At the rev-vdW-DF2 level, the band of the La-O stretch of O bonded to Hf and La (mixed with the skeletal bend at Hf bonded to three N and O; 2 modes per cell) at the reacting site after the step La-O-H* + Hf(NMe2)4 → La-O-Hf(NMe2)3* + HNMe2 (earlier: LaCp3 binds at O-H and loses Cp as CpH, then H2O replaces the grafted group's Cp with OH, releasing CpH (twice)) on hydroxylated α-cristobalite SiO$_2$(101) (single silanols, 4.9 OH/nm²) (supercell cross-section 1.6 nm²) (remark: other bonds also changed, which the equation doesn't show; the product may have lower forms) shows an average bond length for the stretching mode of 2.244 Å.